Compound, Space group, Case, Functional, Remark, Result, measured
Ba2CuS3, Pnma, -, DFT-r2SCAN, -, density 4.58 g/cm³; decomposition energy (negative if stable) 33 meV per atom; cohesion energy 4.49 eV/atom; electronic density of states at the Fermi level N(E_F) 0.60 per eV per atom, -
monoclinic SbS (30-2), "P2_1/c, monoclinic", -, r2SCAN+rVV10, -, surface energy 0.20 J m-2, -
orthorhombic MnGe2Se4, "Ama2, orthorhombic", -, DFT-r2SCAN, -, ΔH_f -0.34 eV/atom, -
tetragonal CsRu2S2, "I4/mmm, tetragonal", -, r2SCAN+rVV10, -, ΔH_f -0.72 eV/atom, -
tetragonal La4Bi2O, "I4/mmm, tetragonal", -, DFT-r2SCAN, -, ΔH_f -1.59 eV/atom, -
monoclinic KC4O3N2H4I, "P2_1/c, monoclinic", -, DFT-r2SCAN, -, calculated E_g 3.25 eV, -
orthorhombic ZnGeN2 (210), "Pna2_1, orthorhombic", -, DFT-r2SCAN, may be polar, surface energy 1.97 J m-2, -
KPt2S3, P-3m1, -, DFT-HSE06, -, calculated direct band gap 2.27 eV; calculated band gap in the presence of spin-orbit coupling 2.13 eV, -
trigonal ScAg3Zn8, "P3m1, trigonal", "V_Zn⁰ defect, under zinc-rich conditions", DFT-r2SCAN, -, E_f 0.30 eV, -
hexagonal Hf2Se (0001), "P6_3/mmc, hexagonal", -, r2SCAN+rVV10, -, vacuum work function 4.97 eV, -
B-Nb2O5, C2/c, -, DFT-r2SCAN, -, ΔH_f -2.90 eV/atom, Nb2O5 (phase not stated): formation enthalpy = -463.2 kcal/mol (298 K)
orthorhombic Hf2CuN (010), "Cmcm, orthorhombic", -, DFT-r2SCAN, -, surface energy 2.08 J m-2, -
hexagonal ordered MoSe0.5S1.5, "P-6m2, hexagonal", -, r2SCAN+rVV10, -, ΔH_f -0.92 eV/atom, -
hexagonal Rb3As, "P6_3/mmc, hexagonal", -, DFT-r2SCAN, -, calculated E_g 0.17 eV, -
tetragonal Pt3Be2Zn, "P4/mmm, tetragonal", -, DFT-r2SCAN, -, modulus of rigidity 92 GPa; Young's modulus E 241 GPa, -
monoclinic Pd7Te3, "C2/m, monoclinic", -, DFT-r2SCAN, -, density 10.45 g/cm³; decomposition energy (negative if stable) 102 meV per atom; cohesion energy 3.77 eV/atom; electronic density of states at the Fermi level N(E_F) 0.58 per eV per atom, -